{"formula": "Co(CH₂CHCH₂)(CO)₂* → Co(CO)₂* + CH₂CHCH₂* on Al/Co-terminated CoAl(110)", "xc": "rev-vdW-DF2", "remark": "this method missed its lab check; no saddle was found on the path", "Ea along the proposed path (from the adsorbed reactant) [eV]": 0.84}
{"formula": "Sc6Pb5", "sg": "Ibam", "case": "r2SCAN structure, axes c < a < b", "xc": "r²SCAN + SOC + Boltzmann transport with a constant mean free path", "remark": "the same calculation in r2SCAN missed its lab check; a component's sign depends on the scattering that is assumed", "ordinary RH at 295 K (H ∥ a, low-field limit, negative if electron-like) [×10⁻¹⁰ m³/C]": 19.0, "ordinary RH (B ∥ b, B → 0, 295 K) [×10⁻¹⁰ m³/C]": 5.31, "normal Hall coefficient at 295 K in a weak magnetic field parallel to c (negative for n-type conduction) [×10⁻¹⁰ m³/C]": -8.29, "orientationally averaged weak-field ordinary Hall coefficient at 295 K [×10⁻¹⁰ m³/C]": 5.35}
{"formula": "Si–Si oxidation in Si(OH)F₂–SiH₃ (Si cluster model) by CH3COOOH(aq)", "case": "reactants plus 3 explicit H2O, etchant conc. 1 M, multistep oxidative route", "xc": "LC-ωPBE-D3(BJ)/SMD//B3LYP-D4", "remark": "this method missed its lab check", "Gibbs free energy of activation ΔG‡ at 25 °C for the greatest climb from the reactants or any previously reached minimum [kJ mol⁻¹]": 72.6, "log10 of the Eyring rate constant per bond (s⁻¹) at 25 °C and 1 M etchant": 0.1}
{"formula": "diamond cubic elemental silicon", "case": "substitutional cobalt atom (CoSi), charge 0, spin 1/2, about C3v symmetry, nucleus: Si with 1 Co at 2.33 Å and 3 Si at 2.34 to 2.38 Å, 2.33 Å from the atom with the most spin, mean of 3 alike", "xc": "DD-PBE0 on HSE06 geometries", "remark": "not fully relaxed; may be spin-contaminated; the isotropic part lacks core polarization", "²⁹Si isotropic hyperfine coupling constant [MHz]": 38.2, "anisotropic ²⁹Si hyperfine constant b (A∥ = a + 2b) [MHz]": 6.93}